Calculated properties

## Co-Zn-Sn compound Co₂ZnSn (Fm3̄m, no. 225)
DFT (r2SCAN) results
average Co Bader charge: -0.27 e
average Zn Bader charge: 0.26 e
average Sn Bader charge: 0.29 e

## thallium radium oxide Tl₂Ra₃O₆ (I4/mmm, no. 139)
DFT (r2SCAN) results
average Tl Bader charge: 1.42 e
average Ra Bader charge: 1.60 e
average O Bader charge: -1.27 e

## thallium gold uranium telluride Tl₂Au₂UTe₄ (C2/m, no. 12)
r²SCAN+rVV10 results
average Tl Bader charge: 0.50 e
average Au Bader charge: -0.29 e
average U Bader charge: 1.73 e
average Te Bader charge: -0.54 e

## Ni-Rh-Zn compound NiRh₅Zn₆ (Immm, no. 71)
DFT (r2SCAN) results
average Ni Bader charge: -0.09 e
average Rh Bader charge: -0.50 e
average Zn Bader charge: 0.43 e

## rubidium thallium fluoride Rb₄TlF₅ (I4, no. 79)
DFT (r2SCAN) results
average Rb Bader charge: 0.88 e
average Tl Bader charge: 0.80 e
average F Bader charge: -0.87 e

## CsTl2NbO4 (Pmn21)
r²SCAN+rVV10 results
average Cs Bader charge: 0.85 e
average Tl Bader charge: 0.70 e
average Nb Bader charge: 2.62 e
average O Bader charge: -1.22 e

## Pt-Zn-Bi compound Pt₅ZnBi (P4/mmm, no. 123)
DFT (r2SCAN) results
average Pt Bader charge: -0.33 e
average Zn Bader charge: 0.83 e
average Bi Bader charge: 0.79 e

## barium palladium tin antimonide Ba₂Pd₃SnSb₄ (P4̄m2, no. 115)
r²SCAN+rVV10 results
average Ba Bader charge: 1.28 e
average Pd Bader charge: -0.62 e
average Sn Bader charge: 0.13 e
average Sb Bader charge: -0.21 e

## Rh2Ir2Pt (P-3m1)
DFT (r2SCAN) results
average Rh Bader charge: 0.12 e
average Ir Bader charge: -0.03 e
average Pt Bader charge: -0.17 e

## V-Mn-Co compound V₂MnCo₉ (P4/mmm, no. 123)
DFT (r2SCAN) results
average V Bader charge: 1.07 e
average Mn Bader charge: 0.51 e
average Co Bader charge: -0.29 e

## Y4AgGa3 (P4/mmm)
DFT (r2SCAN) results
average Y Bader charge: 1.50 e
average Ag Bader charge: -1.34 e
average Ga Bader charge: -1.55 e

## yttrium scandium selenide YScSe₂ (R3m, no. 160)
DFT (r2SCAN) results
average Y Bader charge: 1.70 e
average Sc Bader charge: 1.50 e
average Se Bader charge: -1.60 e

## CaMo2B6 (Immm)
DFT (r2SCAN) results
average Ca Bader charge: 1.37 e
average Mo Bader charge: 0.91 e
average B Bader charge: -0.53 e

## iron aluminum germanide Fe₂AlGe (P4/mmm, no. 123)
DFT (r2SCAN) results
average Fe Bader charge: -0.72 e
average Al Bader charge: 1.66 e
average Ge Bader charge: -0.23 e

## cesium lithium neptunium chloride CsLiNpCl₆ (P3̄1c, no. 163)
r²SCAN+U results
average Cs Bader charge: 0.91 e
average Li Bader charge: 0.92 e
average Np Bader charge: 2.37 e
average Cl Bader charge: -0.70 e

## cobalt copper germanide Co₂CuGe (I4/mmm, no. 139)
DFT (r2SCAN) results
average Co Bader charge: -0.02 e
average Cu Bader charge: 0.03 e
average Ge Bader charge: 0.00 e

## C₁₃H₂₀Br₂O₅ (P1, no. 1)
r²SCAN+rVV10 results
average C Bader charge: 0.35 e
average H Bader charge: 0.08 e
average O Bader charge: -1.15 e
average Br Bader charge: -0.18 e

## Zr-Nb-Sn compound ZrNb₆Sn₆ (P6/mmm, no. 191)
DFT (r2SCAN) results
average Zr Bader charge: 1.38 e
average Nb Bader charge: 0.51 e
average Sn Bader charge: -0.74 e

## Ac2Pu2O7 (Fd-3m)
r²SCAN+U results
average Ac Bader charge: 2.29 e
average Pu Bader charge: 2.43 e
average O Bader charge: -1.35 e

## InCSO₃F₃ (P1̄, no. 2)
r²SCAN+rVV10 results
average In Bader charge: 0.92 e
average C Bader charge: 1.86 e
average S Bader charge: 3.45 e
average O Bader charge: -1.40 e
average F Bader charge: -0.67 e

## titanium vanadium selenide TiV₂Se₄ (Fdd2, no. 43)
DFT (r2SCAN) results
average Ti Bader charge: 1.65 e
average V Bader charge: 1.27 e
average Se Bader charge: -1.05 e

## lithium chromium fluoride Li₂CrF₆ (P2₁/c, no. 14)
r²SCAN+U results
average Li Bader charge: 0.92 e
average Cr Bader charge: 2.34 e
average F Bader charge: -0.70 e

## Y₈SiTe₃S₃ (R3̄m, no. 166)
r²SCAN+rVV10 results
average Y Bader charge: 1.54 e
average Si Bader charge: -2.21 e
average Te Bader charge: -1.53 e
average S Bader charge: -1.84 e

## La3Mn2N6 (I4/mmm)
DFT (r2SCAN) results
average La Bader charge: 1.91 e
average Mn Bader charge: 1.52 e
average N Bader charge: -1.46 e